| Compound | Symmetry | System | Method | Result |
|---|---|---|---|---|
| Hf₂NbAl intermetallic | P4/mmm | at the lattice parameters of Hf₂ZrAl | GGA-PBEsol | (ρλ)_ab 12.93 10⁻¹⁶ Ω m²; c-axis resistivity–mean free path product 8.873 10⁻¹⁶ Ω m² |
| CaMgPd2Ge2 | P-3m1 | - | GGA-PBEsol | (ρλ)_ab 9.484 10⁻¹⁶ Ω m²; c-axis resistivity–mean free path product 23.46 10⁻¹⁶ Ω m²; polycrystalline Poisson's ratio ν (Hill average) 0.297; longitudinal wave velocity of the polycrystalline aggregate 4.500 km/s; transverse elastic wave velocity in the polycrystal 2.420 km/s; elastic-constant Debye temperature TD 304.4 K |
| Cd₃Sb₂ (cadmium antimonide) | P-3m1 | - | GGA-PBEsol | (ρλ)_ab 18.14 10⁻¹⁶ Ω m²; c-axis resistivity–mean free path product 25.16 10⁻¹⁶ Ω m²; polycrystalline Poisson's ratio ν (Hill average) 0.398; longitudinal wave velocity of the polycrystalline aggregate 2.980 km/s; transverse elastic wave velocity in the polycrystal 1.225 km/s; elastic-constant Debye temperature TD 138.7 K |
| Mo₂IrRh intermetallic | P4/mmm | - | r²SCAN | (ρλ)_ab 7.177 10⁻¹⁶ Ω m²; c-axis resistivity–mean free path product 8.482 10⁻¹⁶ Ω m² |
| ordered Ba₀.₅Sr₀.₅ | P-6m2 | - | BLYP | (ρλ)_ab 41.71 10⁻¹⁶ Ω m²; c-axis resistivity–mean free path product 36.28 10⁻¹⁶ Ω m² |
| BaInAu₂Zn intermetallic | I-4m2 | - | GGA-PBEsol | (ρλ)_ab 11.60 10⁻¹⁶ Ω m²; c-axis resistivity–mean free path product 20.40 10⁻¹⁶ Ω m²; polycrystalline Poisson's ratio ν (Hill average) 0.388; longitudinal wave velocity of the polycrystalline aggregate 2.971 km/s; transverse elastic wave velocity in the polycrystal 1.269 km/s; elastic-constant Debye temperature TD 148.3 K |
| BeCu2 | I4/mmm | - | GGA-PBEsol | (ρλ)_ab 6.536 10⁻¹⁶ Ω m²; c-axis resistivity–mean free path product 8.812 10⁻¹⁶ Ω m²; polycrystalline Poisson's ratio ν (Hill average) 0.307; longitudinal wave velocity of the polycrystalline aggregate 5.848 km/s; transverse elastic wave velocity in the polycrystal 3.084 km/s; elastic-constant Debye temperature TD 475.5 K |
| Ir₂RhCu intermetallic | I-4m2 | - | r²SCAN | (ρλ)_ab 5.511 10⁻¹⁶ Ω m²; c-axis resistivity–mean free path product 13.20 10⁻¹⁶ Ω m² |
| ZrPtSi2 | R-3m | - | SG4 | (ρλ)_ab 22.01 10⁻¹⁶ Ω m²; c-axis resistivity–mean free path product 19.29 10⁻¹⁶ Ω m² |
| CaMoB₄ (calcium molybdenum boride) | P6/mmm | - | GGA-PBEsol | (ρλ)_ab 11.39 10⁻¹⁶ Ω m²; c-axis resistivity–mean free path product 38.87 10⁻¹⁶ Ω m²; polycrystalline Poisson's ratio ν (Hill average) 0.136; longitudinal wave velocity of the polycrystalline aggregate 9.603 km/s; transverse elastic wave velocity in the polycrystal 6.233 km/s; elastic-constant Debye temperature TD 949.5 K |
| Ta₂MoLi intermetallic | P4/mmm | at the lattice parameters of Ta₂MoZn | r²SCAN | (ρλ)_ab 8.063 10⁻¹⁶ Ω m²; c-axis resistivity–mean free path product 10.80 10⁻¹⁶ Ω m² |
| AuPd intermetallic | P-6m2 | - | LDA | (ρλ)_ab 7.111 10⁻¹⁶ Ω m²; c-axis resistivity–mean free path product 15.86 10⁻¹⁶ Ω m² |
| Rh₂ZnSi (rhodium zinc silicide) | P4/mmm | - | r²SCAN | (ρλ)_ab 18.23 10⁻¹⁶ Ω m²; c-axis resistivity–mean free path product 8.990 10⁻¹⁶ Ω m² |
| HfTiZnGa | I-4m2 | - | r²SCAN | (ρλ)_ab 10.56 10⁻¹⁶ Ω m²; c-axis resistivity–mean free path product 25.65 10⁻¹⁶ Ω m² |
| LaAuZn₂Sn intermetallic | I4mm | - | GGA-PBEsol | (ρλ)_ab 14.95 10⁻¹⁶ Ω m²; c-axis resistivity–mean free path product 15.75 10⁻¹⁶ Ω m²; polycrystalline Poisson's ratio ν (Hill average) 0.346; longitudinal wave velocity of the polycrystalline aggregate 3.686 km/s; transverse elastic wave velocity in the polycrystal 1.789 km/s; elastic-constant Debye temperature TD 215.4 K |
| ZrRuRh₂B (zirconium ruthenium rhodium boride) | P4/mmm | - | GGA-PBEsol | (ρλ)_ab 15.96 10⁻¹⁶ Ω m²; c-axis resistivity–mean free path product 9.194 10⁻¹⁶ Ω m²; polycrystalline Poisson's ratio ν (Hill average) 0.286; longitudinal wave velocity of the polycrystalline aggregate 6.427 km/s; transverse elastic wave velocity in the polycrystal 3.521 km/s; elastic-constant Debye temperature TD 489.4 K |